Calculated properties

## 2D heterostructure PtS2/W0.75Mo0.25Se2
r2SCAN+rVV10 results
interface binding energy: 16.25 meV/Å^2
interlayer distance d: 3.474 Å
dipole-induced potential step at the interface: 0.107 eV

## NbRh3 on 4H-SiC(0001)
r2SCAN with HSE06 band edges results
remark: this method failed its lab check
Schottky barrier Φn: 1.54 eV
Schottky barrier Φp: 1.60 eV

## P4/mmm NbIr(101) on I4/mmm Ca4Bi2O(001)
r2SCAN+rVV10 results
remark: this method failed a lab check: work of separation
ideal work of separation: 1.93 J/m2

## Pd(100)/tetragonal YSi2(001) interface
r2SCAN+rVV10 results
ideal work of separation: 5.38 J/m2
minimum distance across the interface d_min: 2.33 Å
CPD: 0.69 eV

## CoSi2(111)/Si(111) interface (type B) with interstitial H, 1.95×10¹⁴ cm⁻²
r²SCAN results
remark: the contact is strongly strained; a lone dopant may differ; an idealized interface; this method failed its lab check
ΔE_seg (bulk Si → interface): -1.22 eV
dopant energy at the interface relative to that in bulk CoSi2: -0.37 eV
solute partitioning energy from silicon into CoSi2: -0.85 eV

## HfH2(101)/ZnSb(010) interface
r2SCAN+rVV10 results
minimum distance across the interface d_min: 2.17 Å
interfacial dipole shift: -0.49 eV

## HfTe2(0001)/SnSe(100) [Pnma] interface
r2SCAN+rVV10 results
minimum distance across the interface d_min: 3.48 Å
interfacial dipole shift: 0.29 eV

## PtTe contact to ML h-BN
r2SCAN+rVV10 with HSE06 band edges results
Schottky barrier Φn: 3.525 eV
Schottky barrier Φp: 2.096 eV

## CuInS2(103)/CuAlS2(103) heterojunction
r2SCAN+rVV10 results
remark: not checked against measurements
valence band lineup (CuInS2 measured from CuAlS2): 0.23 eV
conduction band lineup (CuInS2 measured from CuAlS2): -1.67 eV

## CoSi2(001)/Si0.5Ge0.5(001) interface with Bi substituted for Ge or Si, 0.81×10¹⁴ cm⁻²
r²SCAN results
remark: an idealized interface; this method failed its lab check
ΔΦBn (doped − undoped): -0.02 eV

## trigonal Si3N4(10-10)/CdZnTe2(100) [zincblende (110)] interface
r2SCAN+rVV10 results
ideal work of separation: 1.08 J/m2
minimum distance across the interface d_min: 2.17 Å
interfacial dipole shift: -0.15 eV

## Si(111)/epitaxial CaF2 interface
r2SCAN with HSE06 band edges results
remark: doubtful; this method failed its lab check
valence-edge offset (barrier for holes): 6.94 eV